Computed values

Compound & Case & Theory & Remark & Result \\
\hline
amorphous mixed oxide of indium, gallium and zinc in the atomic proportions 1:1:2 & Ga atom (bonded to 4 O and 1 H; to 5 O without the defect; 2.02 Å from the defect) at an O vacancy holding one H (charge -1; as H on metal; the missing O was bonded to 1 In, 1 Ga and 2 Zn; nearest metals In at 1.7 Å, In at 2.1 Å, Zn at 2.2 Å, Ga at 2.7 Å and Zn at 3.2 Å) & LAK on r²SCAN geometries & such values missed their lab check; a learned potential made the glass; metals trap two of the electrons, and in HSE06 such forms are almost never as stable as charge +1; includes a lasting rearrangement of the glass & ⁷¹Ga quadrupolar coupling constant C_Q -28.9 MHz \\
Ga2O3 in the amorphous state & Ga atom (bonded to 5 O; 3.00 Å from the defect) at interstitial H (charge -1; as H on metal; nearest metals Ga at 1.5 Å, Ga at 2.3 Å, Ga at 3.0 Å, Ga at 3.4 Å and Ga at 3.5 Å) & r²SCAN & such values missed their lab check; a learned potential made the glass; usually not the lowest form at this charge; includes a lasting rearrangement of the glass & ⁷¹Ga quadrupolar coupling constant C_Q 5.7 MHz; quadrupole asymmetry parameter η 0.35 \\
non-crystalline In-Ga oxide of metal composition In:Ga = 1:1 & Ga atom (bonded to 4 O; 3.34 Å from the defect) at interstitial H (charge +1; as a hydroxyl; nearest metals In at 2.6 Å, In at 2.7 Å, Ga at 2.8 Å, In at 2.8 Å and Ga at 2.9 Å) & LAK on r²SCAN geometries & such values missed their lab check; a learned potential made the glass & ⁷¹Ga quadrupolar coupling constant C_Q -10.1 MHz \\
amorphous mixed oxide of indium, gallium and zinc in the atomic proportions 1:2:1 & Ga atom (bonded to 4 O; 3.88 Å from the defect) at an O vacancy holding two H (charge 0; as two H on metals; the missing O was bonded to 3 In; nearest metals In at 2.1 Å, In at 2.1 Å, In at 2.1 Å, Ga at 3.2 Å and Zn at 3.7 Å) & LAK on r²SCAN geometries & such values missed their lab check; a learned potential made the glass & ⁷¹Ga quadrupolar coupling constant C_Q 15.6 MHz \\
amorphous InGaZnO4 (cooled at 270 K/ps) & Ga atom (bonded to 5 O at 1.81 to 2.14 Å), defect-free, quenched sample 5 & r²SCAN & such values missed their lab check; a learned potential made the glass & ⁷¹Ga quadrupolar coupling constant C_Q -24.4 MHz; quadrupole asymmetry parameter η 0.44 \\
non-crystalline Ga-Zn oxide of metal composition Ga:Zn = 2:1 & Ga atom (bonded to 5 O; 3.85 Å from the defect) at an O vacancy holding one H (charge -1; as H on metal; the missing O was bonded to 2 Ga and 2 Zn; nearest metals Ga at 1.1 Å, Ga at 1.7 Å, Zn at 2.5 Å, Ga at 3.2 Å and Zn at 3.4 Å) & r²SCAN & such values missed their lab check; a learned potential made the glass; metals trap two of the electrons, and in HSE06 such forms are almost never as stable as charge +1; includes a lasting rearrangement of the glass; the sign means little, as η is near 1 & ⁷¹Ga quadrupolar coupling constant C_Q -6.1 MHz; quadrupole asymmetry parameter η 0.99 \\
amorphous mixed oxide of indium, gallium and zinc in the atomic proportions 2:1:2 & Ga atom (bonded to 4 O at 1.82 to 1.88 Å) (the higher in coupling of 2 such), defect-free, quenched sample 1 & r²SCAN & such values missed their lab check; a learned potential made the glass & ⁷¹Ga quadrupolar coupling constant C_Q -11.6 MHz; quadrupole asymmetry parameter η 0.27 \\
amorphous In-Ga-Zn oxide (In:Ga:Zn = 3:2:1) & Ga atom (bonded to 4 O; 3.71 Å from the defect) at an O vacancy (charge 0; the missing O was bonded to 3 In and 1 Ga; nearest metals Ga at 1.4 Å, In at 1.8 Å, In at 2.3 Å, In at 2.9 Å and Ga at 3.7 Å) & LAK on r²SCAN geometries & such values missed their lab check; a learned potential made the glass; the structure isn't a minimum in HSE06 & ⁷¹Ga quadrupolar coupling constant C_Q -21.3 MHz \\
amorphous In-Ga-Zn oxide (In:Ga:Zn = 4:2:3) & Ga atom (bonded to 5 O; 3.68 Å from the defect) at an O vacancy (charge 0; the missing O was bonded to 2 In and 2 Zn; nearest metals In at 1.7 Å, In at 2.2 Å, Zn at 2.2 Å, Zn at 2.6 Å and In at 3.4 Å) & r²SCAN & such values missed their lab check; a learned potential made the glass & ⁷¹Ga quadrupolar coupling constant C_Q 15.9 MHz; quadrupole asymmetry parameter η 0.55 \\
amorphous In-Ga oxide (In:Ga = 1:5) & Ga atom (bonded to 6 O at 1.92 to 2.32 Å), defect-free, quenched sample 2 & LAK on r²SCAN geometries & such values missed their lab check; a learned potential made the glass & ⁷¹Ga quadrupolar coupling constant C_Q -9.6 MHz \\
amorphous In-Ga-Zn oxide (In:Ga:Zn = 4:1:1) & Ga atom (bonded to 5 O; 3.86 Å from the defect) at interstitial H (charge +1; as a hydroxyl; nearest metals Zn at 2.5 Å, In at 2.6 Å, Ga at 2.6 Å, In at 2.7 Å and In at 3.0 Å) & r²SCAN & such values missed their lab check; a learned potential made the glass & ⁷¹Ga quadrupolar coupling constant C_Q 15.0 MHz; quadrupole asymmetry parameter η 0.69 \\
amorphous mixed oxide of indium, gallium and zinc in the atomic proportions 2:2:1 & Ga atom (bonded to 4 O at 1.81 to 1.88 Å) (the lower in coupling of 2 such), defect-free, quenched sample 6 & r²SCAN with semicore states & such values missed their lab check; a learned potential made the glass & ⁷¹Ga quadrupolar coupling constant C_Q -18.5 MHz \\
amorphous In-Ga-Zn oxide (In:Ga:Zn = 2:1:1) & Ga atom (bonded to 4 O; 3.86 Å from the defect) at an O vacancy (charge 0; the missing O was bonded to 1 In, 1 Ga and 1 Zn; nearest metals Zn at 1.5 Å, Ga at 1.7 Å, In at 2.1 Å, Ga at 2.9 Å and Zn at 3.5 Å) & r²SCAN & such values missed their lab check; a learned potential made the glass; the sign means little, as η is near 1 & ⁷¹Ga quadrupolar coupling constant C_Q 19.2 MHz; quadrupole asymmetry parameter η 0.90 \\
amorphous In-Ga oxide (In:Ga = 3:1) & Ga atom (neighbours O at 1.84, 1.85 and 1.89 Å; H at 1.59 Å; nearest metal In at 2.99 Å; 1.59 Å from the defect) at an O vacancy holding one H (charge +1; as H on metal; the missing O was bonded to 3 In and 1 Ga; nearest metals Ga at 1.8 Å, In at 2.3 Å, In at 2.4 Å, In at 2.8 Å and In at 3.7 Å) & LAK on r²SCAN geometries & such values missed their lab check; a learned potential made the glass & ⁷¹Ga quadrupolar coupling constant C_Q 21.7 MHz; quadrupole asymmetry parameter η 0.78 \\
non-crystalline In-Ga oxide of metal composition In:Ga = 2:1 & Ga atom (bonded to 4 O; 3.54 Å from the defect) at an O vacancy (charge +2; the missing O was bonded to 3 In and 1 Ga; nearest metals Ga at 2.1 Å, In at 2.4 Å, In at 2.6 Å, Ga at 3.2 Å and In at 3.3 Å) & r²SCAN & such values missed their lab check; a learned potential made the glass & ⁷¹Ga quadrupolar coupling constant C_Q 22.1 MHz; quadrupole asymmetry parameter η 0.48 \\
amorphous mixed oxide of indium, gallium and zinc in the atomic proportions 2:1:3 & Ga atom (bonded to 4 O; 3.89 Å from the defect) at an O vacancy (charge +2; the missing O was bonded to 2 In, 1 Ga and 1 Zn; nearest metals In at 2.2 Å, Ga at 2.3 Å, In at 2.3 Å, Zn at 2.9 Å and Zn at 3.4 Å) & LAK on r²SCAN geometries & such values missed their lab check; a learned potential made the glass; includes a lasting rearrangement of the glass & ⁷¹Ga quadrupolar coupling constant C_Q 21.5 MHz \\
non-crystalline Ga-Zn oxide of metal composition Ga:Zn = 1:1 & Ga atom (bonded to 4 O; 2.46 Å from the defect) at interstitial H (charge -1; as H on metal; nearest metals Zn at 1.7 Å, Zn at 1.8 Å, Ga at 2.5 Å, Zn at 3.1 Å and Ga at 3.3 Å) & r²SCAN & such values missed their lab check; a learned potential made the glass; usually not the lowest form at this charge & ⁷¹Ga quadrupolar coupling constant C_Q 11.4 MHz; quadrupole asymmetry parameter η 0.83 \\
amorphous In-Ga-Zn oxide (In:Ga:Zn = 1:3:2) & Ga atom (bonded to 4 O; 3.16 Å from the defect) at an O vacancy holding one H (charge -1; as H on metal; the missing O was bonded to 1 Ga and 3 Zn; nearest metals Ga at 1.6 Å, Zn at 1.6 Å, Ga at 2.0 Å, Ga at 3.2 Å and Ga at 3.3 Å) & r²SCAN & such values missed their lab check; a learned potential made the glass; it may ionize in a larger cell; metals trap two of the electrons, and in HSE06 such forms are almost never as stable as charge +1; the sign means little, as η is near 1 & ⁷¹Ga quadrupolar coupling constant C_Q -9.8 MHz; quadrupole asymmetry parameter η 0.91 \\
amorphous mixed oxide of indium, gallium and zinc in the atomic proportions 1:3:6 & Ga atom (bonded to 4 O; 2.46 Å from the defect) at an O vacancy holding two H (charge +2; as one H on metal and a hydroxyl; the missing O was bonded to 1 Ga and 3 Zn; nearest metals Ga at 1.7 Å, Zn at 2.0 Å, Zn at 2.1 Å, Zn at 2.4 Å and Ga at 3.3 Å) & LAK on r²SCAN geometries & such values missed their lab check; a learned potential made the glass; includes a lasting rearrangement of the glass & ⁷¹Ga quadrupolar coupling constant C_Q 19.5 MHz \\
amorphous mixed oxide of indium, gallium and zinc in the atomic proportions 3:1:1 & Ga atom (bonded to 4 O; 3.33 Å from the defect) at an O vacancy holding one H (charge -1; as H on metal; the missing O was bonded to 2 In and 2 Zn; nearest metals Zn at 2.0 Å, In at 2.3 Å, In at 2.4 Å, Ga at 2.5 Å and Zn at 2.6 Å) & LAK on r²SCAN geometries & such values missed their lab check; a learned potential made the glass; it may ionize in a larger cell; metals trap two of the electrons, and in HSE06 such forms are almost never as stable as charge +1 & ⁷¹Ga quadrupolar coupling constant C_Q -16.2 MHz \\
non-crystalline Ga-Zn oxide of metal composition Ga:Zn = 5:1 & Ga atom (with a share of the trapped electrons; neighbours O at 1.94, 1.96, 1.96 and 1.98 Å; nearest metal Ga at 2.58 Å; 1.76 Å from the defect) at an O vacancy (charge 0; the missing O was bonded to 2 Ga and 1 Zn; nearest metals Ga at 1.6 Å, Ga at 1.8 Å, Zn at 2.5 Å, Ga at 3.0 Å and Ga at 3.3 Å) & LAK on r²SCAN geometries & such values missed their lab check; a learned potential made the glass & ⁷¹Ga quadrupolar coupling constant C_Q 20.2 MHz; quadrupole asymmetry parameter η 0.44 \\
non-crystalline Ga-Zn oxide of metal composition Ga:Zn = 1:2 & Ga atom (bonded to 5 O; 3.84 Å from the defect) at interstitial H (charge +1; as a hydroxyl; nearest metals Ga at 2.4 Å, Zn at 2.5 Å, Zn at 2.5 Å, Zn at 2.6 Å and Zn at 2.8 Å) & HSE06 on r²SCAN geometries & such values missed their lab check; a learned potential made the glass; includes a lasting rearrangement of the glass; the sign means little, as η is near 1 & ⁷¹Ga quadrupolar coupling constant C_Q 28.0 MHz \\
amorphous mixed oxide of indium, gallium and zinc in the atomic proportions 1:4:1 & Ga atom (bonded to 5 O; to 6 O without the defect; 3.89 Å from the defect) at interstitial H (charge -1; as a hydroxyl; nearest metals Ga at 2.4 Å, Ga at 2.4 Å, Ga at 2.5 Å, In at 2.7 Å and In at 2.9 Å) & LAK on r²SCAN geometries & such values missed their lab check; a learned potential made the glass; metals trap two of the electrons, and in HSE06 such forms are almost never as stable as charge +1; includes a lasting rearrangement of the glass & ⁷¹Ga quadrupolar coupling constant C_Q -23.4 MHz \\